Relaxed structures from a DFT study of interstitial Cl near the interface of amorphous SiO2 on amorphous InGaZnO4

They can include metastable forms and reference structures, such as a clean host or a free molecule. Learned potentials proposed many of the starting structures, and made any amorphous part.

A periodic cell (ClGa20In20O150Si35Zn20, net moment 1 μB), relaxed in HSE06:
246
Lattice="11 0 0 0 11 0 0 0 26.3236" pbc="T T T"
Cl 0.664 0.033 0.087
Si 9.256 9.907 0.087
O 7.611 9.845 0.221
O 9.492 0.481 0.356
O 6.829 1.911 0.423
O 1.51 7.593 0.533
Zn 8.851 2.264 0.598
O 4.746 3.731 0.553
Zn 0.426 5.848 0.607
Ga 6.359 0.165 0.69
O 2.218 2.665 0.775
In 5.356 5.765 0.847
O 9.515 6.033 0.974
O 6.644 7.363 1.03
O 3.242 10.742 1.121
O 9.905 8.954 1.227
In 8.516 7.481 1.942
Ga 0.771 8.64 2.035
Zn 2.908 3.982 2.107
In 2.003 1.059 2.213
O 9.059 3.22 2.223
O 1.001 4.804 2.249
O 5.942 10.809 2.419
O 4.272 5.434 2.649
Zn 4.343 9.559 2.607
Ga 10.687 3.626 2.909
O 2.561 8.485 2.9
O 0.72 10.291 3.074
O 5.964 2.867 3.188
O 10.832 7.443 3.166
O 0.462 2.021 3.309
Zn 7.82 2.507 3.479
O 3.116 2.567 3.489
O 8.067 8.539 3.659
O 3.451 10.968 3.673
Ga 5.503 4.538 3.783
Zn 3.62 7.048 3.754
Zn 7.309 10.297 3.791
O 6.973 5.638 3.913
Zn 0.718 5.918 4.024
In 5.021 1.25 4.051
O 8.506 0.821 4.18
O 5.06 8.295 4.226
Ga 2.107 9.865 4.245
O 10.3 4.514 4.543
In 10.575 0.648 4.627
In 9.819 8.174 4.835
O 2.389 6.153 4.948
Zn 6.727 7.417 4.858
Ga 2.509 2.179 5.204
O 6.167 10.937 5.272
In 8.337 4.947 5.407
O 1.613 0.588 5.477
O 4.725 4.602 5.455
O 7.243 3.161 5.586
O 10.497 9.852 5.691
O 2.527 9.01 5.77
O 4.214 1.911 5.945
O 8.49 6.953 5.86
Zn 4.992 9.359 5.936
O 0.118 7.005 6.117
In 7.858 1.23 6.331
O 10.015 1.862 6.293
O 1.822 3.562 6.271
Ga 3.106 4.984 6.288
Zn 10.816 3.642 6.367
Ga 1.815 7.522 6.565
Ga 5.585 3.519 6.741
O 6.165 7.977 6.956
O 9.394 4.79 7.302
In 1.957 10.489 7.302
O 8.135 10.514 7.449
O 2.918 6.364 7.472
Ga 9.963 6.617 7.544
O 6.09 1.841 7.613
Zn 9.999 9.838 7.582
O 4.206 10.164 7.556
Ga 4.461 0.982 7.676
O 6.545 4.911 7.671
O 3.95 3.9 7.906
Ga 7.478 8.855 7.888
O 2.699 1.265 8.211
O 1.525 8.618 8.228
Zn 10.295 1.65 8.335
O 9.175 8.136 8.252
Zn 5.661 6.628 8.38
O 8.436 2.234 8.458
Ga 2.344 3.03 8.453
O 0.255 10.985 8.462
Ga 7.915 4.032 8.61
O 0.506 3.255 8.728
O 0.316 6.161 8.808
Ga 6.77 1.498 9.4
In 2.256 6.962 9.427
O 4.321 7.634 9.494
O 6.812 9.13 9.6
O 4.989 0.713 9.68
Ga 10.742 4.669 9.673
In 4.715 9.616 9.712
Zn 4.78 4.083 9.828
O 6.575 3.314 9.935
O 8.911 4.881 9.936
Zn 0.866 9.629 10.005
O 3.069 3.022 10.251
O 6.283 6.148 10.433
O 3.47 5.558 10.582
O 2.821 10.118 10.741
O 7.623 0.733 10.831
In 8.301 9.717 10.903
O 10.267 10.344 10.881
In 3.108 1.118 10.994
O 1.361 7.988 11.114
Ga 7.912 5.833 11.229
O 0.507 4.961 11.331
Ga 4.766 6.731 11.315
O 9.747 2.495 11.457
Zn 2.341 4.28 11.536
O 8.973 7.251 11.693
In 7.721 2.648 11.819
Ga 10.563 0.887 11.88
O 1.26 1.579 12.006
O 4.734 8.487 12.047
O 5.707 2.507 12.358
In 0.111 6.898 12.368
Zn 10.547 3.83 12.629
O 7.59 4.622 12.581
In 2.681 8.907 12.725
O 7.562 9.489 12.823
O 3.594 1.134 13.059
O 4.561 5.707 13.073
O 2.185 6.853 13.391
O 9.917 0.036 13.451
Si 5.103 1.537 13.536
O 2.454 4.165 13.465
Zn 8.5 7.902 13.533
Ga 5.746 9.193 13.512
O 5.918 0.134 13.652
O 10.255 5.486 13.678
O 10.392 8.379 13.723
Zn 7.897 0.192 13.821
O 1.362 10.121 13.755
In 5.948 4.217 13.89
Si 3.115 5.618 13.896
In 1.906 2.057 14.011
O 8.226 2.098 14.03
O 10.859 2.684 14.157
Si 10.836 9.867 14.167
O 6.65 7.763 14.4
O 4.078 9.215 14.495
O 5.096 2.536 14.777
Si 9.471 2.55 14.989
Si 9.762 5.453 15.213
O 8.652 6.64 15.41
O 6.355 5.302 15.514
O 3.42 5.635 15.483
O 9.101 4.025 15.559
Si 7.006 6.726 15.61
O 10.396 10.027 15.736
O 2.072 1.98 15.988
Si 4.065 9.685 16.058
O 9.742 1.557 16.23
O 0.023 5.708 16.172
O 5.388 10.592 16.247
O 7.91 10.795 16.398
O 2.757 10.5 16.498
Si 9.516 0.018 16.653
Si 3.594 5.113 17.008
O 6.664 7.387 17.038
Si 2.466 0.971 17.146
O 4.393 3.737 17.069
O 4.242 8.449 17.062
Si 6.524 0.194 17.194
O 6.308 1.784 17.373
O 2.098 4.939 17.623
Si 0.592 5.523 17.656
Si 4.958 2.515 17.929
Si 5.27 7.494 17.852
O 3.787 1.406 17.996
O 4.451 6.115 17.953
O 1.285 0.847 18.246
O 9.89 10.781 18.195
O 0.616 7.008 18.306
O 10.606 4.568 18.522
O 6.522 10.52 18.658
Si 10.927 0.678 19.07
O 10.155 2.075 19.316
O 5.744 8.087 19.291
O 5.355 3.066 19.407
O 2.656 8.201 19.565
Si 1.264 7.388 19.719
Si 10.364 3.592 19.784
Si 5.931 9.612 19.842
O 4.429 10.022 20.311
O 3.115 3.801 20.547
O 1.589 6.025 20.504
O 0.233 10.972 20.483
O 0.267 8.334 20.567
Si 4.713 3.787 20.683
O 9.107 4.08 20.704
O 0.641 3.603 20.751
O 5.134 5.346 20.822
Si 3.398 8.9 20.83
Si 1.84 4.573 21.131
O 6.848 9.78 21.146
Si 0.665 9.698 21.36
O 4.116 7.729 21.701
O 2.253 9.654 21.686
O 5.106 2.99 22.024
Si 5.031 6.435 22.006
O 6.555 6.872 22.244
Si 8.876 3.934 22.297
O 7.66 2.932 22.597
O 1.969 4.823 22.719
Si 6.863 10.302 22.692
O 6.155 0.751 22.849
O 8.962 7.976 22.763
O 10.922 9.735 22.778
Si 6.206 2.348 23
O 10.239 3.468 23.017
O 8.552 5.371 23.026
O 8.439 10.56 23.03
Si 7.867 6.861 23.139
O 4.413 5.694 23.334
Si 9.485 9.391 23.378
O 6.27 9.187 23.663
Si 2.949 5.259 23.914
O 5.839 2.786 24.517
Si 10.688 3.552 24.572
O 2.383 6.596 24.661
O 7.567 6.916 24.737
O 0.911 2.536 24.798
O 3.041 3.957 24.887
O 9.631 9.273 24.981
O 10.948 5.066 25.137
O 3.163 1.14 25.159
O 2.861 9.307 25.235
O 9.295 3.225 25.362
Si 2.385 2.569 25.488
In 8.732 5.324 25.565
In 6.204 8.44 25.552
Si 2.738 7.751 25.753
O 5.146 10.431 25.835
Si 3.521 10.69 25.858
Si 6.035 3.2 26.064
O 6.937 4.551 26.225
O 4.273 7.379 26.237

A periodic cell (ClGa20In20O150Si35Zn20, charge -1), relaxed in HSE06:
246
Lattice="11 0 0 0 11 0 0 0 26.3236" pbc="T T T"
Cl 0.444 0.191 0.035
Si 9.316 9.95 0.206
O 7.712 9.344 0.348
O 6.744 1.921 0.431
O 4.663 3.675 0.536
O 1.52 7.592 0.522
Zn 8.818 2.26 0.617
Zn 0.391 5.889 0.646
Ga 6.741 0.077 0.746
O 8.716 0.384 0.714
O 2.095 2.775 0.734
In 5.245 5.681 0.828
O 9.477 6.157 0.97
O 6.456 7.259 1.125
O 10.052 8.995 1.297
O 3.313 10.886 1.295
In 8.369 7.646 1.795
In 1.745 1.089 2.004
Ga 0.85 8.643 2.041
Zn 2.924 3.894 2.133
O 9.029 3.346 2.176
O 1.002 4.819 2.269
O 6.096 10.785 2.443
Zn 4.532 9.511 2.647
O 4.226 5.361 2.681
O 2.678 8.511 2.84
Ga 10.648 3.683 2.902
O 0.85 10.341 3.054
O 5.984 2.905 3.189
O 0.012 7.474 3.229
O 0.398 2.066 3.28
O 3.11 2.311 3.385
Zn 7.845 2.547 3.44
O 8.114 8.536 3.647
Zn 3.634 7.033 3.75
Ga 5.534 4.571 3.8
Zn 7.466 10.334 3.813
In 5.097 1.232 3.972
O 7.006 5.631 3.957
Zn 0.777 5.897 4.031
O 8.588 0.91 4.145
O 5.131 8.181 4.221
Ga 2.236 9.877 4.197
O 3.892 10.607 4.17
In 10.624 0.664 4.631
O 10.311 4.533 4.563
In 9.863 8.142 4.799
Zn 6.776 7.412 4.9
O 2.421 6.156 4.981
Ga 2.568 2.14 5.161
O 6.344 0.007 5.296
O 1.654 0.567 5.422
In 8.365 4.949 5.422
O 4.743 4.611 5.467
O 7.27 3.172 5.611
Zn 4.987 9.496 5.745
O 10.331 9.89 5.673
O 2.36 8.98 5.755
O 4.28 1.94 5.898
O 8.525 6.957 5.891
O 0.107 6.991 6.15
O 1.85 3.54 6.18
In 7.898 1.23 6.317
O 10.056 1.868 6.309
Ga 3.123 4.955 6.299
Zn 10.852 3.649 6.359
Ga 1.809 7.473 6.574
Ga 5.615 3.504 6.717
O 6.177 8.003 6.95
O 9.404 4.788 7.333
In 1.968 10.462 7.266
O 2.885 6.312 7.504
O 4.221 10.16 7.473
Ga 4.484 0.978 7.612
O 6.105 1.845 7.615
Ga 9.932 6.64 7.552
Zn 9.973 9.867 7.582
O 8.112 10.592 7.607
O 6.539 4.902 7.699
O 3.952 3.88 7.905
Ga 7.465 8.889 7.884
O 2.723 1.252 8.155
Zn 10.322 1.652 8.325
Zn 5.686 6.644 8.348
O 9.163 8.168 8.275
O 1.572 8.613 8.268
O 0.279 10.981 8.437
O 8.466 2.238 8.47
Ga 2.376 3.001 8.476
Ga 7.928 4.023 8.609
O 0.544 3.269 8.708
O 0.283 6.197 8.844
Ga 6.805 1.457 9.366
In 2.258 6.94 9.443
O 4.333 7.606 9.492
O 6.789 9.082 9.611
In 4.701 9.598 9.62
O 5.004 0.68 9.652
Ga 10.751 4.67 9.659
Zn 4.812 4.079 9.803
O 6.591 3.277 9.938
O 8.921 4.84 9.964
Zn 0.886 9.603 9.977
O 3.103 2.985 10.262
O 6.294 6.112 10.447
O 3.481 5.535 10.588
O 2.847 10.091 10.733
O 7.634 0.708 10.827
In 8.31 9.693 10.853
O 10.283 10.311 10.861
In 3.167 1.083 11.001
O 1.375 7.972 11.135
Ga 7.922 5.806 11.238
O 0.527 4.929 11.325
Ga 4.779 6.712 11.307
O 9.765 2.455 11.456
Zn 2.362 4.248 11.535
O 8.994 7.214 11.697
In 7.731 2.636 11.782
Ga 10.589 0.85 11.861
O 1.289 1.534 12
O 4.731 8.438 12.078
O 5.728 2.473 12.371
In 0.123 6.866 12.365
Zn 10.561 3.798 12.616
O 7.608 4.593 12.592
In 2.692 8.878 12.722
O 7.567 9.461 12.78
O 3.619 1.103 13.075
O 4.572 5.669 13.082
O 9.942 0.002 13.438
O 2.192 6.819 13.396
O 2.466 4.132 13.469
Zn 8.512 7.893 13.516
Ga 5.757 9.168 13.506
Si 5.128 1.508 13.551
O 5.941 0.103 13.667
Zn 7.921 0.173 13.733
O 10.267 5.451 13.674
O 10.403 8.347 13.732
O 1.379 10.085 13.776
In 5.964 4.19 13.89
Si 3.125 5.588 13.898
In 1.918 2.025 14.001
O 8.243 2.064 14.016
O 10.874 2.656 14.152
Si 10.848 9.836 14.171
O 6.683 7.76 14.41
O 4.095 9.209 14.506
O 5.125 2.507 14.792
Si 9.482 2.517 14.976
Si 9.771 5.419 15.207
O 8.668 6.606 15.42
O 9.106 3.991 15.55
O 6.358 5.293 15.509
O 3.415 5.623 15.489
Si 7.025 6.708 15.613
O 10.39 10 15.736
O 2.094 1.963 15.981
Si 4.079 9.677 16.066
O 9.754 1.531 16.223
O 0.034 5.668 16.166
O 5.394 10.591 16.274
O 7.916 10.776 16.447
O 2.769 10.486 16.517
Si 9.522 10.997 16.659
Si 3.595 5.109 17.013
O 6.68 7.367 17.044
Si 2.482 0.965 17.149
O 4.387 3.728 17.062
O 4.255 8.432 17.061
Si 6.531 0.192 17.22
O 6.318 1.785 17.391
O 2.102 4.953 17.643
Si 0.59 5.519 17.658
Si 4.964 2.519 17.932
Si 5.284 7.482 17.853
O 3.798 1.404 18.004
O 4.465 6.103 17.957
O 1.299 0.86 18.248
O 9.92 10.771 18.199
O 0.585 7.018 18.284
O 10.609 4.571 18.535
O 6.518 10.53 18.691
Si 10.94 0.688 19.069
O 10.158 2.08 19.306
O 5.748 8.085 19.289
O 5.352 3.096 19.4
O 2.619 8.195 19.554
Si 1.213 7.407 19.704
Si 10.369 3.591 19.796
Si 5.909 9.608 19.855
O 4.393 10.017 20.279
O 0.249 0.001 20.489
O 3.125 3.9 20.522
O 1.501 6.045 20.501
O 0.221 8.37 20.539
Si 4.72 3.826 20.677
O 9.108 4.072 20.711
O 0.655 3.592 20.755
O 5.202 5.365 20.837
Si 3.371 8.894 20.813
Si 1.823 4.607 21.129
O 6.793 9.754 21.179
Si 0.64 9.711 21.362
O 4.117 7.733 21.667
O 2.229 9.631 21.686
O 5.075 2.993 22.003
Si 5.054 6.463 22.011
Si 8.856 3.946 22.306
O 6.562 6.931 22.285
O 7.629 2.951 22.597
O 1.958 4.867 22.71
Si 6.824 10.302 22.72
O 6.122 0.759 22.826
O 10.894 9.761 22.772
O 8.963 8.001 22.887
Si 6.172 2.356 22.991
O 10.217 3.483 23.029
O 8.541 5.389 23.009
O 8.404 10.581 23.017
Si 7.864 6.868 23.201
O 4.403 5.734 23.323
Si 9.47 9.452 23.43
O 6.24 9.221 23.728
Si 2.925 5.346 23.902
O 5.777 2.788 24.492
Si 10.708 3.555 24.576
O 2.341 6.722 24.569
O 0.983 2.578 24.692
O 7.531 6.865 24.787
O 3.034 4.061 24.896
O 9.657 9.473 25.022
O 10.925 5.063 25.175
O 3.247 1.202 25.288
O 9.335 3.176 25.386
O 2.933 9.398 25.402
Si 2.414 2.636 25.476
In 8.699 5.269 25.648
In 6.136 8.376 25.596
Si 2.731 7.8 25.743
O 5.262 10.419 26.027
Si 3.644 10.766 26.039
Si 5.971 3.153 26.057
O 6.866 4.518 26.2
O 4.239 7.305 26.162

A periodic cell (ClGa20In20O150Si35Zn20, charge -1), relaxed in HSE06:
246
Lattice="11 0 0 0 11 0 0 0 26.3236" pbc="T T T"
O 6.796 4.682 0.106
Si 9.163 9.765 0.129
Cl 0.178 0.552 0.155
O 7.75 8.938 0.242
O 8.409 0.23 0.315
Zn 9.264 1.962 0.422
O 4.567 3.833 0.538
O 1.444 7.637 0.47
O 6.623 2.074 0.595
Ga 6.553 0.267 0.686
O 2.081 2.791 0.696
Zn 0.3 5.929 0.672
In 5.148 5.841 0.945
O 9.357 6.196 0.994
O 3.198 10.927 1.185
O 10.007 9.098 1.335
O 6.066 7.585 1.526
O 9.204 3.168 1.932
In 8.213 7.613 1.869
In 1.784 1.113 2.037
Ga 0.805 8.626 2.05
Zn 2.991 3.861 2.07
O 0.993 4.831 2.224
O 6.221 10.728 2.394
Zn 5.074 9.088 2.738
O 4.224 5.309 2.767
O 2.617 8.335 2.822
Ga 10.69 3.642 2.854
Zn 7.854 2.442 3.04
O 0.922 10.317 3.036
O 6.023 2.836 3.246
O 10.928 7.432 3.191
O 0.502 2.093 3.362
O 3.179 2.273 3.36
O 8.06 8.514 3.707
Ga 5.569 4.505 3.844
Zn 3.588 6.949 3.8
Zn 7.602 10.371 3.81
O 7.047 5.573 3.917
O 8.649 0.977 4.042
In 5.11 1.135 3.976
Zn 0.766 5.885 3.989
O 4.062 10.394 3.999
Ga 2.379 9.753 4.07
O 5.125 7.99 4.404
O 10.311 4.486 4.505
In 10.676 0.638 4.622
In 9.85 8.107 4.801
O 2.368 6.089 5.014
Zn 6.802 7.308 5.027
Ga 2.576 2.126 5.131
O 6.416 10.965 5.28
O 1.714 0.527 5.377
In 8.403 4.863 5.383
O 4.754 4.576 5.496
O 10.213 9.898 5.631
O 7.247 3.185 5.721
O 2.354 8.959 5.708
Zn 5.046 9.444 5.791
O 4.272 1.851 5.87
O 8.549 6.868 5.893
O 0.107 7.007 6.148
O 1.857 3.499 6.181
In 7.911 1.245 6.291
O 10.065 1.838 6.294
Zn 10.872 3.616 6.342
Ga 3.126 4.918 6.326
Ga 1.825 7.455 6.559
Ga 5.644 3.516 6.775
O 6.222 7.997 7.006
In 1.992 10.442 7.218
O 9.437 4.752 7.325
O 2.903 6.302 7.506
Ga 9.934 6.617 7.538
O 4.245 10.138 7.469
Ga 4.484 0.96 7.607
O 6.097 1.825 7.632
Zn 9.972 9.871 7.559
O 8.111 10.627 7.643
O 6.529 4.915 7.773
O 3.95 3.844 7.908
Ga 7.488 8.916 7.928
O 2.732 1.215 8.174
O 9.183 8.166 8.25
O 1.603 8.607 8.249
Zn 10.326 1.633 8.321
Zn 5.726 6.656 8.419
O 0.296 10.964 8.395
O 8.48 2.234 8.478
Ga 2.381 2.962 8.492
Ga 7.946 4.016 8.614
O 0.554 3.245 8.719
O 0.296 6.187 8.829
Ga 6.828 1.433 9.364
In 2.27 6.934 9.436
O 4.337 7.611 9.519
Ga 10.763 4.662 9.648
O 6.809 9.076 9.649
In 4.713 9.596 9.646
O 5.015 0.664 9.677
Zn 4.827 4.067 9.812
O 6.604 3.259 9.946
Zn 0.906 9.607 9.95
O 8.933 4.855 9.96
O 3.115 2.978 10.272
O 6.303 6.126 10.473
O 3.498 5.527 10.59
O 7.648 0.701 10.844
O 2.849 10.09 10.754
O 10.305 10.322 10.843
In 8.335 9.687 10.884
In 3.186 1.078 11.016
O 1.382 7.971 11.123
Ga 7.936 5.816 11.243
O 0.537 4.934 11.317
Ga 4.78 6.713 11.331
O 9.769 2.463 11.448
Zn 2.371 4.249 11.536
O 8.995 7.239 11.696
Ga 10.6 0.86 11.847
In 7.732 2.64 11.778
O 1.298 1.543 12
O 4.736 8.443 12.098
O 5.73 2.491 12.387
In 0.128 6.876 12.352
Zn 10.561 3.808 12.602
O 7.619 4.6 12.594
In 2.692 8.887 12.723
O 7.573 9.464 12.805
O 3.624 1.119 13.093
O 4.579 5.679 13.095
O 9.946 0.011 13.42
O 2.199 6.829 13.4
O 2.47 4.144 13.473
Zn 8.515 7.895 13.532
Ga 5.758 9.18 13.524
Si 5.133 1.524 13.568
O 10.249 5.466 13.65
O 5.944 0.116 13.668
Zn 7.923 0.187 13.726
O 10.409 8.354 13.724
O 1.381 10.093 13.783
In 5.98 4.201 13.901
Si 3.13 5.597 13.906
In 1.917 2.041 14.001
O 8.245 2.076 14.01
O 10.876 2.676 14.145
Si 10.846 9.845 14.162
O 6.683 7.779 14.441
O 4.094 9.229 14.521
O 5.138 2.522 14.81
Si 9.484 2.533 14.966
Si 9.772 5.429 15.188
O 8.675 6.619 15.425
O 9.104 4.005 15.54
O 6.365 5.305 15.523
O 3.424 5.629 15.498
Si 7.03 6.721 15.635
O 10.366 10.01 15.722
O 2.099 1.985 15.98
O 0.058 5.666 16.121
Si 4.078 9.711 16.075
O 9.758 1.546 16.212
O 5.373 10.655 16.273
O 7.899 10.809 16.438
O 2.757 10.503 16.534
Si 9.507 0.015 16.643
Si 3.6 5.134 17.029
O 4.404 3.761 17.114
O 6.696 7.369 17.075
O 4.29 8.481 17.079
Si 6.521 0.228 17.222
Si 2.471 0.988 17.154
O 6.315 1.818 17.427
O 2.101 4.964 17.644
Si 0.589 5.53 17.622
Si 5.297 7.514 17.877
O 3.782 1.425 18.018
Si 4.955 2.534 17.975
O 4.452 6.148 17.969
O 1.277 0.898 18.243
O 0.577 7.035 18.231
O 9.902 10.791 18.183
O 10.581 4.598 18.487
O 6.51 10.549 18.685
Si 10.909 0.723 19.049
O 10.119 2.112 19.282
O 5.755 8.121 19.318
O 5.324 3.066 19.467
O 2.592 8.252 19.498
Si 1.206 7.431 19.648
Si 10.327 3.63 19.754
Si 5.895 9.656 19.867
O 4.37 10.053 20.269
O 1.529 6.071 20.439
O 0.201 0.029 20.469
O 0.194 8.378 20.479
O 3.095 3.876 20.573
O 0.615 3.639 20.709
Si 4.69 3.823 20.727
O 9.065 4.126 20.663
O 5.155 5.373 20.826
Si 3.331 8.933 20.774
Si 1.789 4.635 21.105
O 6.763 9.879 21.198
Si 0.593 9.72 21.31
O 4.05 7.755 21.623
O 2.18 9.66 21.644
Si 4.99 6.494 21.976
O 5.056 3.045 22.09
O 6.491 6.984 22.248
Si 8.811 3.998 22.258
O 7.626 2.956 22.555
O 1.878 4.923 22.685
O 10.825 9.737 22.704
Si 6.777 10.36 22.762
O 8.874 7.985 22.947
O 6.11 0.828 22.964
O 10.198 3.59 22.964
O 8.434 5.404 22.993
Si 6.18 2.432 23.067
O 8.355 10.565 23.121
Si 7.748 6.869 23.219
O 4.338 5.776 23.29
Si 9.444 9.425 23.438
O 6.124 9.25 23.693
Si 2.866 5.38 23.869
Si 10.636 3.63 24.521
O 2.267 6.748 24.537
O 5.885 2.958 24.572
O 0.912 2.659 24.655
O 2.991 4.083 24.841
O 7.338 6.811 24.79
O 9.786 9.425 25.008
O 3.167 1.24 25.182
O 10.812 5.117 25.189
O 9.248 3.19 25.291
O 2.865 9.435 25.325
Si 2.35 2.675 25.428
In 6.001 8.434 25.554
In 8.62 5.255 25.677
Si 2.652 7.841 25.692
O 5.199 10.496 25.964
Si 3.554 10.816 25.963
O 4.184 7.347 26.078
Si 5.932 3.306 26.163
